Simulation summary

We ran harmonic transition-state theory on optB88-vdW//rev-vdW-DF2 on the decomposition of surface-bound CCCHCHCHCC to surface-bound CCCHCCHCC and hydrogen adatom on Ru(10-15) (remark: the same calculation in rev-vdW-DF2 missed its lab check on barriers) and found that its log10(kf/s⁻¹) at 200 °C is -0.4, its log10(kf/s⁻¹) at 300 °C is 2.0, its log10(kf/s⁻¹) at 400 °C is 3.6 and its log10(k_rev/s⁻¹) at 300 °C, per site at unit coverages is 0.8.
We ran harmonic transition-state theory on r2SCAN+rVV10//rev-vdW-DF2 on the reaction NHNH* → 2 NH* on Mo(321) (remark: the same calculation in rev-vdW-DF2 missed its lab check on barriers) and found that its log10(kf/s⁻¹) at 200 °C is 11.5, its log10(kf/s⁻¹) at 300 °C is 11.8, its log10(kf/s⁻¹) at 400 °C is 12.1, its log10(k_rev/s⁻¹) at 300 °C, per site at unit coverages is -11.7 and its log10 of the reaction probability per incident gas molecule at 300 °C is 0.0.